DFT results

With PBE0-D4//rev-vdW-DF2, we obtain for solid Zr(BH4)4 (molecular crystal, space group P-43m, 1 formula unit per primitive cell) (remark: the same calculation in rev-vdW-DF2 missed its lab check on differences between like compounds; the crystal has an imaginary mode) a static sublimation energy (no vibrations) of 49.7 kJ/mol, a sublimation enthalpy at 298 K of 45.5 kJ/mol and a D4 dispersion part of the static sublimation energy of 58.7 kJ/mol.
With rev-vdW-DF2, we obtain for the sublimation 1/4 Zn4(C5H9O)4(Et)4(s) → ZnC7H14O(g) (C5H9O has SMILES [O-]C1CCCC1) (molecular solid, space group P21, 2 formula units in the primitive cell) (remark: this method missed its lab check on differences between like compounds; this functional's sublimation energies depend on the pseudopotentials) a static sublimation energy (no vibrations) of 161.1 kJ/mol and a sublimation enthalpy at 298 K (estimated as the static energy minus 2RT) of 156.1 kJ/mol.
Calculations on solid Fe(C5H5)2 (molecular crystal, space group P21/c, 2 formula units per primitive cell) with r²SCAN-D4//rev-vdW-DF2 (remark: the same calculation in rev-vdW-DF2 missed its lab check on differences between like compounds) yield a static sublimation energy (no vibrations) of 70.2 kJ/mol, a sublimation enthalpy at 298 K of 65.0 kJ/mol and a D4 dispersion part of the static sublimation energy of 46.7 kJ/mol.
Calculations on the sublimation Al2(dmap)2(Me)4(s) → Al2(dmap)2(Me)4(g) (molecular crystal, P21/c, Z = 4 per primitive cell, hypothetical packing taken from the In analogue, ordered model of a disordered structure) with PBE0-D4//rev-vdW-DF2 (remark: the same calculation in rev-vdW-DF2 missed its lab check on differences between like compounds) yield a static sublimation energy (no vibrations) of 103.7 kJ/mol, a sublimation enthalpy at 298 K (estimated as the static energy minus 2RT) of 98.8 kJ/mol and a D4 dispersion part of the static sublimation energy of 112.9 kJ/mol.
With PBE0-D4//rev-vdW-DF2, we obtain for solid Ca(diglyme)(C2H12B2N)2 (C2H12B2N has SMILES [BH3-][N+]([BH3-])(C)C) (molecular crystal, space group Pnma, 4 formula units per primitive cell) (remark: the same calculation in rev-vdW-DF2 missed its lab check on differences between like compounds) a static sublimation energy (no vibrations) of 125.8 kJ/mol, a sublimation enthalpy at 298 K (estimated as the static energy minus 2RT) of 120.8 kJ/mol and a D4 dispersion part of the static sublimation energy of 105.5 kJ/mol.
With PBE0-D4//rev-vdW-DF2, we obtain for solid Zr(hmds)2Cl2 (molecular crystal, space group P212121, 4 formula units per primitive cell, hypothetical packing copied from the Ti analogue) (remark: the same calculation in rev-vdW-DF2 missed its lab check on differences between like compounds; the real compound may be bridged, and far less volatile) a static sublimation energy (no vibrations) of 106.9 kJ/mol, a sublimation enthalpy at 298 K (estimated as the static energy minus 2RT) of 102.0 kJ/mol and a D4 dispersion part of the static sublimation energy of 124.0 kJ/mol.
With rev-vdW-DF2, we obtain for the sublimation 1/2 Zn2(C7H12NS2)4(s) → ZnC14H24N2S4(g) (C7H12NS2 has SMILES S=C([S-])N1CCCCCC1) (crystal of discrete molecules packed in P21/c, 2 f.u. in the primitive cell) (remark: this method missed its lab check on differences between like compounds; this functional's sublimation energies depend on the pseudopotentials) a static sublimation energy (no vibrations) of 183.9 kJ/mol and a sublimation enthalpy at 298 K (estimated as the static energy minus 2RT) of 179.0 kJ/mol.
Calculations on solid Ru(cod)(C6H4F2) (C6H4F2 has SMILES Fc1ccc(F)cc1) (molecular solid, space group P212121, 4 formula units in the primitive cell) with PBE0-D4//rev-vdW-DF2 (remark: the same calculation in rev-vdW-DF2 missed its lab check on differences between like compounds) yield a static sublimation energy (no vibrations) of 90.1 kJ/mol, a sublimation enthalpy at 298 K (estimated as the static energy minus 2RT) of 85.2 kJ/mol and a D4 dispersion part of the static sublimation energy of 98.2 kJ/mol.
Calculations on solid Hf(C16H36N4P2)(Me)2 (C16H36N4P2 has SMILES CC(C)(C)[N-]P1N(C(C)(C)C)P([N-]C(C)(C)C)N1C(C)(C)C) (molecular crystal, space group P212121, 4 formula units per primitive cell, an ordered model of a disordered crystal) with r²SCAN+rVV10//rev-vdW-DF2 (remark: the same calculation in rev-vdW-DF2 missed its lab check on differences between like compounds) yield a static sublimation energy (no vibrations) of 131.6 kJ/mol and a sublimation enthalpy at 298 K (estimated as the static energy minus 2RT) of 126.6 kJ/mol.
Calculations on solid Ti(C13H21)(Me)3 (C13H21 has SMILES CC(C)(C)c1cc[c-](C(C)(C)C)c1) (molecular crystal, space group P21/c, Z = 4 in the primitive cell, hypothetical structure based on the Hf analogue) with r²SCAN-D4//rev-vdW-DF2 (remark: the same calculation in rev-vdW-DF2 missed its lab check on differences between like compounds) yield a static sublimation energy (no vibrations) of 84.0 kJ/mol, a sublimation enthalpy at 298 K (estimated as the static energy minus 2RT) of 79.1 kJ/mol and a D4 dispersion part of the static sublimation energy of 60.2 kJ/mol.
With r²SCAN-D4//rev-vdW-DF2, we obtain for solid Os3(C5HF6N2)(CO)10H (C5HF6N2 has SMILES FC(F)(F)c1cc(C(F)(F)F)[n-]n1) (crystal of discrete molecules packed in P21/c, 4 f.u. in the primitive cell) (remark: the same calculation in rev-vdW-DF2 missed its lab check on differences between like compounds) a static sublimation energy (no vibrations) of 125.1 kJ/mol, a sublimation enthalpy at 298 K (estimated as the static energy minus 2RT) of 120.1 kJ/mol and a D4 dispersion part of the static sublimation energy of 88.6 kJ/mol.
Calculations on the sublimation Rh2(C8H10F3N2)4(s) → Rh2(C8H10F3N2)4(g) (C8H10F3N2 has SMILES CC(C)(C)c1cc(C(F)(F)F)[n-]n1) (molecular crystal, space group I41/a, 2 formula units per primitive cell, an ordered model of a disordered crystal) with rev-vdW-DF2 (remark: this method missed its lab check on differences between like compounds; this functional's sublimation energies depend on the pseudopotentials) yield a static sublimation energy (no vibrations) of 185.2 kJ/mol, a sublimation enthalpy at 298 K (estimated as the static energy minus 2RT) of 180.2 kJ/mol, an energy to separate the crystal into unrelaxed molecules of 190.2 kJ/mol and an energy change of a free molecule on relaxing from its shape in the crystal of -5.1 kJ/mol.
Calculations on the sublimation Nb2(C6H7P)4Cl8(s) → Nb2(C6H7P)4Cl8(g) (C6H7P has SMILES Pc1ccccc1) (crystalline molecular solid, Pbca phase, Z = 4 per primitive cell) with r²SCAN+rVV10//rev-vdW-DF2 (remark: the same calculation in rev-vdW-DF2 missed its lab check on differences between like compounds) yield a static sublimation energy (no vibrations) of 263.9 kJ/mol and a sublimation enthalpy at 298 K (estimated as the static energy minus 2RT) of 258.9 kJ/mol.
With rev-vdW-DF2, we obtain for solid Si3O2Cl8 (SMILES Cl[Si](Cl)(Cl)O[Si](Cl)(Cl)O[Si](Cl)(Cl)Cl) (crystalline molecular solid, Pnma symmetry, primitive-cell Z = 4) (remark: this method missed its lab check on differences between like compounds; this functional's sublimation energies depend on the pseudopotentials) a static sublimation energy (no vibrations) of 95.0 kJ/mol, a sublimation enthalpy at 298 K of 90.1 kJ/mol, an energy to separate the crystal into unrelaxed molecules of 98.1 kJ/mol and an energy change of a free molecule on relaxing from its shape in the crystal of -3.1 kJ/mol.
With rev-vdW-DF2, we obtain for solid Hf(C9H13)(C5H5)Cl2 (C9H13 has SMILES CCCCc1ccc[cH-]1) (molecular crystal, space group Pna21, 4 formula units per primitive cell, hypothetical packing copied from the Zr analogue) (remark: this method missed its lab check on differences between like compounds; this functional's sublimation energies depend on the pseudopotentials) a static sublimation energy (no vibrations) of 130.5 kJ/mol, a sublimation enthalpy at 298 K (estimated as the static energy minus 2RT) of 125.5 kJ/mol, an energy to separate the crystal into unrelaxed molecules of 135.9 kJ/mol and an energy change of a free molecule on relaxing from its shape in the crystal of -5.4 kJ/mol.
Calculations on solid Zn(Me)2 (crystal of discrete molecules packed in P21/c, 4 f.u. in the primitive cell) with r²SCAN+rVV10//rev-vdW-DF2 (remark: the same calculation in rev-vdW-DF2 missed its lab check on differences between like compounds) yield a static sublimation energy (no vibrations) of 54.1 kJ/mol and a sublimation enthalpy at 298 K of 48.8 kJ/mol.
Calculations on the sublimation reaction 2 PbBr$_2$(s) → Pb$_2$Br$_4$(g) (chain structure, space group Pnma, 4 formula units per primitive cell) with r²SCAN-D4//rev-vdW-DF2 (remark: the same calculation in rev-vdW-DF2 missed its lab check on differences between like compounds) yield a static sublimation energy (no vibrations) of 214.0 kJ/mol and a sublimation enthalpy at 298 K of 209.2 kJ/mol.
With PBE0-D4//rev-vdW-DF2, we obtain for the sublimation Mg2(iPr-amd)4(s) → Mg2(iPr-amd)4(g) (molecular crystal, space group C2/c, 2 formula units per primitive cell) (remark: the same calculation in rev-vdW-DF2 missed its lab check on differences between like compounds) a static sublimation energy (no vibrations) of 136.2 kJ/mol, a sublimation enthalpy at 298 K (estimated as the static energy minus 2RT) of 131.2 kJ/mol and a D4 dispersion part of the static sublimation energy of 164.0 kJ/mol.
Calculations on solid Ti(C7H7)(C5H4Me) (C7H7 has SMILES C1=CC=C[CH-]C=C1) (molecular crystal, space group P21/c, Z = 4 in the primitive cell, hypothetical structure based on the Zr analogue) with PBE0-D4//rev-vdW-DF2 (remark: the same calculation in rev-vdW-DF2 missed its lab check on differences between like compounds) yield a static sublimation energy (no vibrations) of 89.0 kJ/mol, a sublimation enthalpy at 298 K of 83.3 kJ/mol and a D4 dispersion part of the static sublimation energy of 90.4 kJ/mol.
With rev-vdW-DF2, we obtain for solid Ti(C5H4SiMe3)(C7H7) (C5H4SiMe3 has SMILES C[Si](C)(C)c1cc[cH-]c1, C7H7 has SMILES C1=CC=C[CH-]C=C1) (molecular crystal, space group P21/c, Z = 4 in the primitive cell, hypothetical structure based on the Zr analogue) (remark: this method missed its lab check on differences between like compounds; this functional's sublimation energies depend on the pseudopotentials) a static sublimation energy (no vibrations) of 112.1 kJ/mol, a sublimation enthalpy at 298 K of 106.6 kJ/mol, an energy to separate the crystal into unrelaxed molecules of 115.0 kJ/mol and an energy change of a free molecule on relaxing from its shape in the crystal of -3.0 kJ/mol.
With r²SCAN+rVV10//rev-vdW-DF2, we obtain for solid Al(C5H7O3)3 (C5H7O3 has SMILES COC(=O)C=C(C)[O-]) (crystal of discrete molecules packed in P-1, 2 f.u. in the primitive cell) (remark: the same calculation in rev-vdW-DF2 missed its lab check on differences between like compounds) a static sublimation energy (no vibrations) of 150.4 kJ/mol and a sublimation enthalpy at 298 K of 145.4 kJ/mol.
Calculations on the sublimation Y2(C5H4Me)4(OiPr)2(s) → Y2(C5H4Me)4(OiPr)2(g) (crystal of discrete molecules packed in P21/c, 2 f.u. in the primitive cell) with PBE0-D4//rev-vdW-DF2 (remark: the same calculation in rev-vdW-DF2 missed its lab check on differences between like compounds) yield a static sublimation energy (no vibrations) of 147.9 kJ/mol, a sublimation enthalpy at 298 K (estimated as the static energy minus 2RT) of 142.9 kJ/mol and a D4 dispersion part of the static sublimation energy of 151.2 kJ/mol.
With PBE0-D4//rev-vdW-DF2, we obtain for solid Ga2(tmeda)(Me)6 (crystal of discrete molecules packed in P21/c, 2 f.u. in the primitive cell) (remark: the same calculation in rev-vdW-DF2 missed its lab check on differences between like compounds) a static sublimation energy (no vibrations) of 114.3 kJ/mol, a sublimation enthalpy at 298 K of 107.9 kJ/mol and a D4 dispersion part of the static sublimation energy of 109.6 kJ/mol.
With PBE0-D4//rev-vdW-DF2, we obtain for solid Nb(NtBu)(NMe2)3 (R-3 molecular crystal, primitive cell of 2 formula units, disorder represented by an ordered model) (remark: the same calculation in rev-vdW-DF2 missed its lab check on differences between like compounds) a static sublimation energy (no vibrations) of 85.4 kJ/mol, a sublimation enthalpy at 298 K of 81.1 kJ/mol and a D4 dispersion part of the static sublimation energy of 94.7 kJ/mol.
With r²SCAN+rVV10//rev-vdW-DF2, we obtain for solid Mo(C11H19N2)2(NtBu)O (C11H19N2 has SMILES CC(C)(C)c1cc(C(C)(C)C)[n-]n1) (crystal of discrete molecules packed in P-1, 2 f.u. in the primitive cell) (remark: the same calculation in rev-vdW-DF2 missed its lab check on differences between like compounds) a static sublimation energy (no vibrations) of 163.6 kJ/mol and a sublimation enthalpy at 298 K (estimated as the static energy minus 2RT) of 158.7 kJ/mol.
With r²SCAN-D4//rev-vdW-DF2, we obtain for solid Rh(C6H10)(C5H5) (C6H10 has SMILES C=CCCC=C) (molecular crystal, space group Pc, 2 formula units per primitive cell, hypothetical packing copied from the Co analogue, an ordered model of a disordered crystal) (remark: the same calculation in rev-vdW-DF2 missed its lab check on differences between like compounds) a static sublimation energy (no vibrations) of 84.2 kJ/mol, a sublimation enthalpy at 298 K (estimated as the static energy minus 2RT) of 79.2 kJ/mol and a D4 dispersion part of the static sublimation energy of 54.9 kJ/mol.
With r²SCAN-D4//rev-vdW-DF2, we obtain for the sublimation 1/2 Zn2(C10H14NO)2(Et)2(s) → ZnC12H19NO(g) (C10H14NO has SMILES Cc1cccc(CC(C)(C)[O-])n1) (molecular crystal, space group P1, 1 formula unit per primitive cell) (remark: the same calculation in rev-vdW-DF2 missed its lab check on differences between like compounds) a static sublimation energy (no vibrations) of 161.1 kJ/mol and a sublimation enthalpy at 298 K (estimated as the static energy minus 2RT) of 156.1 kJ/mol.
With rev-vdW-DF2, we obtain for solid Al(C7H9N)Cl3 (C7H9N has SMILES Cc1cncc(C)c1) (molecular crystal, space group P-1, Z = 2 in the primitive cell, hypothetical structure based on the Ga analogue) (remark: this method missed its lab check on differences between like compounds; this functional's sublimation energies depend on the pseudopotentials) a static sublimation energy (no vibrations) of 124.6 kJ/mol, a sublimation enthalpy at 298 K of 118.0 kJ/mol, an energy to separate the crystal into unrelaxed molecules of 131.9 kJ/mol and an energy change of a free molecule on relaxing from its shape in the crystal of -7.3 kJ/mol.
Calculations on solid Ti(C5Me5)(C5H7N2)Cl2 (C5H7N2 has SMILES Cc1cc(C)[n-]n1) (crystal of discrete molecules packed in P-1, 2 f.u. in the primitive cell) with r²SCAN-D4//rev-vdW-DF2 (remark: the same calculation in rev-vdW-DF2 missed its lab check on differences between like compounds) yield a static sublimation energy (no vibrations) of 121.7 kJ/mol, a sublimation enthalpy at 298 K (estimated as the static energy minus 2RT) of 116.7 kJ/mol and a D4 dispersion part of the static sublimation energy of 71.6 kJ/mol.
With r²SCAN+rVV10//rev-vdW-DF2, we obtain for solid Ru(C5Me5)(CO)2Cl (molecular crystal, space group P21/c, 4 formula units per primitive cell) (remark: the same calculation in rev-vdW-DF2 missed its lab check on differences between like compounds) a static sublimation energy (no vibrations) of 122.6 kJ/mol and a sublimation enthalpy at 298 K (estimated as the static energy minus 2RT) of 117.7 kJ/mol.
With r²SCAN-D4//rev-vdW-DF2, we obtain for the sublimation 1/2 Mo2Cl10(s) → MoCl5(g) (molecular crystal, space group C2/m, 3 formula units per primitive cell) (remark: the same calculation in rev-vdW-DF2 missed its lab check on differences between like compounds; the crystal's electronic state is unsure) a static sublimation energy (no vibrations) of 82.8 kJ/mol and a sublimation enthalpy at 298 K of 78.0 kJ/mol.
With r²SCAN+rVV10//rev-vdW-DF2, we obtain for solid Mo(C4H6F3O)4O (C4H6F3O has SMILES CC(C)([O-])C(F)(F)F) (molecular crystal, space group P-1, hypothetical packing copied from the W analogue) (remark: the same calculation in rev-vdW-DF2 missed its lab check on differences between like compounds) a static sublimation energy (no vibrations) of 142.0 kJ/mol and a sublimation enthalpy at 298 K of 137.6 kJ/mol.